Simulation summary

Compound, Space group, System, Method, Average volume per atom [Å³ per atom]
H3 Lu1 O3, No. 173, under biaxial strain of +1.5% in the (11-20) plane, DFT-PBEsol, 8
Bi5Sb3Se12, Pm, -, DFT-r2SCAN, 29